Calculated properties

| compound | symmetry | case | functional | remark | E$_{bind}$ (single H interstitial) [eV] | V(host + one H atom) − V(host) [Å³] | change in total magnetic moment of the cell on adding one H atom [Bohr magnetons] |
|---|---|---|---|---|---|---|---|
| HoPdSn | P-62m, #189 | $\mathrm{H_{i}}$ defect | r2SCAN meta-GGA | 4f moments left out | 0.61 | 1.9 | 0.00 |